formula & space group & system & theory & result \\
\hline
wurtzite AlP & P63mc & (10-10) surface, 16.7 Å film & DFT (PBEsol) & γ$_{surf}$ 0.9 J m⁻² \\
NaLaZrTiO$_6$ & #10 & - & r2SCAN meta-GGA & electron band mass 0.77 m_e \\
Pt3Hg & Pm-3m & (111) surface, 11.5 Å film & DFT (PBEsol) & density of states within about 0.2 eV of the Fermi energy 1.013 states/eV per atom \\
SrMgO$_2$ (001) & #62 & 11.4 Å slab & r2SCAN meta-GGA & EA 2.5 eV \\